Computed values

According to rev-vdW-DF2//r2SCAN+rVV10, the reaction SiH2Cl2(g) → SiH2Cl* + Cl* (dissociative adsorption) at the two atoms of one dimer (bare Si and bare Si) on H-covered silicon (001) surface with 2×1 periodicity, apart from the reaction site, containing one subsurface P atom just under the reaction site (in-plane supercell area 2.36 nm²) (remark: r2SCAN+rVV10 missed its lab check on barriers; a lower path may exist) has a surface reaction barrier from the adsorbed reactant, E_act of 0.23 eV, a relative energy of the transition state (zero = separated reactants) of -0.09 eV, a reverse activation energy from an intermediate of 1.33 eV and an overall reaction barrier, maximum energy rise from any state to a subsequent state of 0.23 eV.
According to DFT (LDA), wurtzite Al0.75Sc0.25N with Hf on 6.25% of the cation sites and compensating vacancies on 2.08% of the cation sites (stress-free, one quasi-random Al32Sc12Hf3N48 cell, uniform polarization reversal through the layered hexagonal structure) (remark: not checked against measurements) has a switching barrier E_b of 50.8 meV per formula unit, a reaction energy of polarization switching, E_final − E_initial, without dopant rearrangement of 9.2 meV per formula unit and a spontaneous polarization P_s (half the switched charge along c) of 99.4 μC/cm².
At the r2SCAN+rVV10 level, Li and Si co-doped wurtzite GaN (12.5% and 25% of cation sites, respectively) (zero pressure, one Ga30Si12Li6N48 SQS, single-domain state) (remark: not checked against measurements) shows a piezoelectric stress constant e33 of 0.78 C/m², a piezoelectric stress constant e31 of -0.37 C/m², a piezoelectric stress constant e15 of -0.25 C/m² and an e31,f of -0.56 C/m².
According to detailed balance with unit sticking on optB88-vdW//rev-vdW-DF2, HCN* on Al/Co-terminated CoAl(110) (remark: the same calculation in rev-vdW-DF2 missed its lab check on binding energies) has a log₁₀ of the desorption rate coefficient in s⁻¹ at 200 °C of -5.5, a log₁₀ of the desorption rate coefficient in s⁻¹ at 300 °C of -1.6 and a log₁₀ of the desorption rate coefficient in s⁻¹ at 400 °C of 1.2.
At the DFT (r2SCAN) level, an O atom (bonded to 1 Ga and 2 Zn; 2.84 Å from the defect) at an O vacancy holding one H (charge +1; as H on metal; the missing O was bonded to 3 Ga; nearest metals Ga at 1.7 Å, Ga at 2.7 Å, Zn at 3.2 Å, Ga at 3.3 Å and Zn at 3.5 Å) in amorphous In-Ga-Zn oxide (In:Ga:Zn = 1:2:1) (remark: not checked against measurements; a learned potential made the glass; without the cell's charged background, about 0.2 eV higher per unit of positive charge; with the core hole its sign may differ) shows an O 1s XPS binding energy shift (initial-state approximation) referenced to the mean of all O sites in the defect-free film of -0.46 eV and an O 1s BE shift (initial state only, same atom, defective minus pristine) of 0.09 eV.
At the LAK on r2SCAN geometries level, an O atom (bonded to 1 Ga and 2 Zn at 1.79 to 2.02 Å) in amorphous phase of InGaZnO4 (3 K/ps quench) (quenched sample no. 7, free of defects) (remark: such values missed their lab check; a learned potential made the glass) shows a C_Q(¹⁷O) of 4.36 MHz.
At the PBE0-D3(BJ)//ωB97X-D3(BJ) level, RhCl3 + SiH4 → RhH(SiH3)Cl3 (gas phase, oxidative addition) (remark: the same calculation in ωB97M-V missed its lab check on transition metals' reaction enthalpies; a ground state's spin is unsure; a species has a lower, rearranged form; the bond is only partly broken in the product) shows a 298 K reaction enthalpy of -82.6 kJ mol⁻¹.
At the hybrid DFT (HSE06) level, a V_N-Sc_Ga pair in Ga1 N1 (spin state with total moment 1 μB for defect charge +2 and 0 μB for defect charge +1) (remark: such values missed their lab check) shows an emission bandwidth at 0 K for electron capture by a center of charge +2 of 0.40 eV.
According to CCSD(T)//ωB97X-D3(BJ), the gas-phase dissociative ionization e⁻ + ZnH(iPr) → Zn(iPr)⁺ + H + 2 e⁻ (remark: not checked against measurements) has a thermodynamic threshold energy at 0 K of 10.03 eV.
At the ωB97M-V//ωB97X-D3(BJ) level, gaseous PH2Me (name: methylphosphine) shows an ionisation energy (vertical) of 9.66 eV.
At the PBE0-D3(BJ)/SMD//B3LYP-D4 with 12 explicit outer waters level, the ionization of [Ga(H2PO4)(H2O)5]²⁺ in water to H⁺ and the conjugate base [Ga(H2PO4)(OH)(H2O)4]⁺ (ligand, in any protonation state: phosphate) (remark: the same calculation in ωB97M-V/SMD missed its lab check; the method's mean absolute error on like measurements is 2.2 log units) shows an acid ionization constant (pK_a) at 25 °C of 5.7.
According to PBEsol ΔSCF on r2SCAN+rVV10 geometries, an N atom (bonded to C and N, and to 2 Mo of the surface) of intact adsorbed benzotriazole on adsorbate-free Mo(110) (adsorbate coverage of 0.89 per nm²) (remark: not checked against measurements) has a core-level N 1s binding-energy shift (relative to N bonded to N and C in gaseous benzotriazole, after adding the adsorbate-free surface's work function) of -0.90 eV.
At the transition-state theory on rev-vdW-DF2//r2SCAN+rVV10 level, the reaction RuO4 → RuO3* + O* at a full inhibitor layer of butanethiol (bound by BuSH → C4H9S* + ½ H2; 5.6 per nm²) on pristine TiN(100) (A = 1.78 nm², P = 10 Pa) (remark: not checked against measurements; a surface atom is drawn up, over an unknown barrier; from a constrained structure, not a true saddle; other bonds change too; the inhibitors move aside, over an unknown barrier; the reference layer relaxed to a lower form; the top may be a constrained point on the way into the layer; with estimated vibrations) shows a log10 of the net rate per site in s⁻¹ at 150 °C, ignoring competing reactions of -13.5, a log10 of the net rate per site in s⁻¹ at 250 °C, ignoring competing reactions of -10.8 and a log10 of the net rate per site in s⁻¹ at 350 °C, ignoring competing reactions of -8.9.
According to rev-vdW-DF2//r2SCAN+rVV10, HBr adsorbed at the bare (110) facet of InP (coverage 0.68 per nm², reacted: split into Br (on In) and H (on P), 1 Br-H bond opened) (remark: the same calculation in r2SCAN+rVV10 missed its lab check; other products may be lower) has a reactive adsorption energy relative to the gas-phase molecule (negative = exothermic) of -1.43 eV.
According to PBEsol + Landauer transport, the asymmetric 48.6° grain boundary (2 -5 0)/(-14 -1 8) (Σ87) in fcc Ir (remark: the same calculation in r2SCAN missed its lab check) has a specific resistance of 0.613 fΩ m², a mean probability of electron backscattering at the interface of 55.8 % and a Landauer conductance divided by cross-sectional area of 0.9097 ×10¹⁵ S/m².
According to r2SCAN-D4/SMD//B3LYP-D4 with 12 explicit outer waters, the aqueous equilibrium [MoO3(OH)]⁻ + C6H6O ⇌ [MoO3(C6H5O)]⁻ + H2O (ligand, in any protonation state: phenolate) (remark: not checked against measurements, and ωB97M-V/SMD's mean absolute error on binding constants is 1.8 log units) has a log10(K_eq) at T = 25 °C of -2.0.